DFT results

PBE predicts that Pt6SbAs (I4mm) has a volume of 16.8 Å³/atom.
LDA gives Mn1 Zn3 (#221) a volume of 12.2 Å³/atom.